r2SCAN gives neutral In on the Pt site (InPt) (site 1 of 3) in Pt5In2 in Cccm, No. 66 (28-atom cell) an average outward displacement of the defect's nearest neighbors of 0.024 Å and a max. displacement of host atoms of 0.141 Å.
HISS gives a substitutional N impurity at the O site (NO) (next to 2 Ca and 2 Hf) in orthorhombic calcium hafnate (1 in 24) a computed occupied-unoccupied gap of 3.492 eV, a net spin magnetic moment per cell of 1 μ_B and a largest atomic spin magnetic moment of 0.732 μ_B.
LDA gives a substitutional Cd impurity at the Zn site (CdZn) (site 1 of 5) in HgZn5S4Se2 in P1, No. 1 (1 in 10) a computed widest gap in the density of states around EF of 0.664 eV and a computed occupied-unoccupied gap of 0.664 eV.
r2SCAN+D3(BJ) predicts that a sheet of SnHgSe2 in R3m (2 layers) (remark: doubtful) has an electron affinity (EA) of 4.22 eV.
vdW-DF-cx predicts that the neutral Ga self-interstitial (Ga_i) in SrLaGa2 in P-1, No. 2 (32-atom cell, from the pure elements) (remark: doubtful: it includes the strain energy of another functional's geometry) has a defect formation enthalpy ΔHf of 0.13 eV.
r2SCAN predicts that Rb2KTcO4(100) surface in I-4, No. 82 (6.3 Å film) has an electron affinity (EA) of 1.84 eV.
HISS predicts that a neutral Ga monovacancy (VGa) (site 2 of 3) in InGa5Al2N8 in C222, No. 21 (32-atom cell) has a net spin magnetic moment per cell of 3 μ_B and a largest atomic spin magnetic moment of 0.681 μ_B.
HISS gives a neutral Ti vacancy in Ba2TiSnO6 in Fm-3m (40-atom cell) a computed widest gap in the density of states around EF of 3.989 eV, a computed occupied-unoccupied gap of 0.000 eV, a net spin magnetic moment per cell of 4 μ_B and a largest atomic spin magnetic moment of 0.475 μ_B.
r2SCAN gives Ta5Ti2C7 in R-3m, No. 166 an E_f of -0.84 eV per atom.
PBEsol gives PtNiAl3(11-20) surface in P3m1, No. 156 (4.1 Å film) a surface energy γ of 1.73 J/m^2.
EAM (force field) predicts that r-TiAl2(001) surface (6.0 Å film) has a surface energy γ of 1.08 J/m^2.
revTPSS predicts that Sn4SiGe5 in Cm, No. 8 has an electronic density of states near the Fermi level (within about 0.4 eV) of 0.091 states/eV per atom.